compound & case & functional & remark & ΔΔE_ads vs. clean surface (positive = weaker binding) [eV] \\
\hline
adsorbed N$_2$H$_4$ on Mo(321) (cyclopentadienyl precoverage 2.4 nm⁻²) & cell cross-section 1.67 nm^2 & r²SCAN+rVV10//rev-vdW-DF2 & the same calculation in rev-vdW-DF2 missed its lab check on clean surfaces; the layer has a lower arrangement that the search missed; the clean surface's cell may differ in width & 0.40 \\
CH$_3$CH$_2$OH on the hfac-covered Ru(0001) surface (1.3 hfac nm⁻²) & 1.59 nm² cell, hfac: hexafluoroacetylacetonate & RPBE//rev-vdW-DF2 & the same calculation in rev-vdW-DF2 missed its lab check on clean surfaces; the clean surface's cell may differ in width & -0.30 \\